DFT results

Ba2MgIrO6 (space group Fm-3m); r2SCAN; magnetic moment 0.00 μB/atom